First-principles data

Task: estimate the r2SCAN+rVV10 result for La-substituted wurtzite AlN (16.7% cation-site substitution) ((0001) epitaxial film, -3% biaxial strain, alloy modeled by one Al$_{40}$La$_{8}$N$_{48}$ SQS) (remark: not checked against measurements).
Answer: a lattice parameter 3.148 angstrom and lattice constant c 5.297 angstrom

Task: estimate the r2SCAN+rVV10 result for one Sc atom on a free-standing octahedral (1T) ZrS$_{2}$ monolayer missing one S atom from its upper face (binding site reached from above the sheet) (remark: this method missed its lab check).
Answer: Δz from the sheet mid-plane (positive upward) 2.37 angstrom